Computed values

Crystal, System, Functional, Remark, Segregation energy from the same sort of site in bulk NiSi (negative if bound) at the most stable site [eV]
ruthenium substituted for nickel at the (110) twin boundary in MnP-structured NiSi, 1.47 solute atoms per nm², PBEsol, not checked against measurements, -0.13